Compound & System & Theory & Remark & Result \\
\hline
P42/nmc Hf0.5Zr0.5O2 containing 6.25 cation% Y, compensating O vacancies on 1.56% and further uncompensated O vacancies on 1.56% of the O sites & no applied stress, one SQS realization with cell contents Hf15Zr15Y2O62 & DFT-HSE06 & the same calculation in r2SCAN+rVV10 missed its lab check; functionals disagree widely & one third of the trace of the static dielectric tensor at fixed strain 46.6; minimum principal value of the static relative permittivity tensor at fixed strain 21.1; ε2^S (static, ε1^S ≤ ε2^S ≤ ε3^S, principal values) 54.1; largest principal static dielectric constant at fixed strain 64.7 \\
monoclinic (P21/c) Hf0.5Zr0.5O2 with La on 6.25% of the cation sites, Al on 6.25% of the cation sites and compensating vacancies on 3.12% of the O sites & stress-free, one quasi-random Hf14Zr14La2Al2O62 cell & DFT-PBEsol & - & one third of the trace of the static dielectric tensor at fixed strain 21.2; minimum principal value of the static relative permittivity tensor at fixed strain 18.6; ε2^S (static, ε1^S ≤ ε2^S ≤ ε3^S, principal values) 20.9; largest principal static dielectric constant at fixed strain 24.2 \\
monoclinic P21/c ZrO2 with 18.8% cation-site Al doping and 4.69% of O sites vacant for charge compensation & no applied stress, one SQS realization with cell contents Zr26Al6O61 & DFT-PBEsol & - & one third of the trace of the static dielectric tensor at fixed strain 20.3; minimum principal value of the static relative permittivity tensor at fixed strain 18.1; ε2^S (static, ε1^S ≤ ε2^S ≤ ε3^S, principal values) 20.6; largest principal static dielectric constant at fixed strain 22.2 \\
monoclinic (P21/c) Hf0.5Zr0.5O2 & clamped to the polar phase's (001) plane at +1% biaxial strain, in its own lowest orientation, one quasi-random Hf16Zr16O64 cell & DFT-r2SCAN & not checked against measurements & one third of the trace of the static dielectric tensor at fixed strain 19.7; static ε^S33 in the film frame, long axis along the normal and twofold axis in the plane 16.2; direction-averaged optical permittivity 4.73; minimum principal value of the static relative permittivity tensor at fixed strain 15.9; ε2^S (static, ε1^S ≤ ε2^S ≤ ε3^S, principal values) 21.3; largest principal static dielectric constant at fixed strain 21.7 \\
La-substituted polar orthorhombic HfO2 with La on 12.5% of cation sites and 3.12% of the O sites vacant to compensate it & no applied stress, one SQS realization with cell contents Hf28La4O62 & DFT (LDA) & the polar phase is strongly distorted & one third of the trace of the static dielectric tensor at fixed strain 23.9; low-frequency dielectric constant along [100], the long axis, at constant strain 22.0; static relative permittivity εr along the b axis at constant strain 24.5; ε33^S (static, polar axis c) 25.4 \\
monoclinic (P21/c) ZrO2 with uncompensated vacancies on 3.12% of the O sites & clamped to the polar phase's (001) plane at 0% biaxial strain, in its own lowest orientation, Zr32O62 cell & r2SCAN+rVV10 & not checked against measurements & one third of the trace of the static dielectric tensor at fixed strain 20.2; static ε^S33 in the film frame, long axis along the normal and twofold axis in the plane 16.6; direction-averaged optical permittivity 5.52; minimum principal value of the static relative permittivity tensor at fixed strain 16.4; ε2^S (static, ε1^S ≤ ε2^S ≤ ε3^S, principal values) 21.7; largest principal static dielectric constant at fixed strain 22.6 \\
polar orthorhombic (Pca21) HfO2 & (111) film at -2% biaxial strain & DFT-PBEsol & not checked against measurements & one third of the trace of the static dielectric tensor at fixed strain 21.1; low-frequency dielectric constant along the growth direction at constant strain 22.6; direction-averaged optical permittivity 5.15; low-frequency dielectric constant along [100], the long axis, at constant strain 18.9; static relative permittivity εr along the b axis at constant strain 23.1; ε33^S (static, polar axis c) 21.4 \\
t-phase HfO2 (space group P42/nmc) with 6.25 cation% Sc and 6.25 cation% Ta & no applied stress, one SQS realization with cell contents Hf28Sc2Ta2O64 & DFT-r2SCAN & the same calculation in r2SCAN+rVV10 missed its lab check; the tetragonal cell is distorted, and is tetragonal only on average; the cell is held, and may deform if free; functionals disagree widely & one third of the trace of the static dielectric tensor at fixed strain 50.2; minimum principal value of the static relative permittivity tensor at fixed strain 18.3; ε2^S (static, ε1^S ≤ ε2^S ≤ ε3^S, principal values) 62.2; largest principal static dielectric constant at fixed strain 70.1 \\